Simulation summary

rev-vdW-DF2 gives the reaction SiF4* → SiF3* + F* on Mo(321) precovered with 16.2 Si per nm² (1.11 nm² cell) (remark: this method missed its lab check on clean surfaces' barriers) a reaction barrier measured from the adsorbed reactant of 1.13 eV and a transition-state level on the energy profile, with the gas-phase reactant as zero of 0.89 eV.
RPBE//rev-vdW-DF2 predicts that the reaction Ru(C2H5)Cp(CO)2* → Ru(C2H5)(CO)2* + (Cp)* on Ru(10-15) (remark: an earlier saddle may be higher; only an estimate, as no saddle converged) has a reaction barrier measured from the adsorbed reactant of 0.25 eV and a transition-state level on the energy profile, with the gas-phase reactant as zero of -0.44 eV.